r2SCAN meta-GGA predicts that F at the Σ17 (530)[001] symmetric tilt grain boundary in bcc Mo (interstitial, 1.15 solute atoms per nm²) has a shortest fluorine-molybdenum distance of 2.10 angstrom, a fluorine solute charge by Bader partitioning of -0.82 e and a solute-induced expansion normal to the boundary (relative to the clean boundary) of 0.08 angstrom.